Q: What does AM05 give for a (001)-oriented surface of In2CuAu6 (P4_2/mnm) (8.0 Å slab) (remark: doubtful: it includes the strain energy of another functional's geometry)?
A: The surface energy is 1.37 J/m².

Task: estimate the r²SCAN result for CdCsAs (P4/nmm).
Answer: calculated bandgap energy 0.49 eV

Q: What does GGA-PBEsol give for InGa2B2N5 (P1) (remark: doubtful: it relaxed to a cell whose proportions differ from the given one's by over 8%)?
A: The electron effective mass m* is 0.31 m_e.

Task: estimate the N12-SX result for lanthanum diarsenide (LaAs2) (P2_1/c).
Answer: calculated bandgap energy 0.35 eV